Calculated properties

Crystal	System	Functional	Remark	log10(s_r) at 300 °C, with s_r the reactive sticking coefficient without blocking by the layer
HCl* → Cl* + H* on CoAl(110) (Al/Co-terminated) with 7.7 Cl/nm² preadsorbed	cell cross-section 0.91 nm^2	harmonic transition-state theory on optB88-vdW//rev-vdW-DF2	the same calculation in rev-vdW-DF2 missed its lab check on clean surfaces' barriers; any barrier to entering the layer is left out; the saddle is mainly another motion than the bond's breaking	-2.2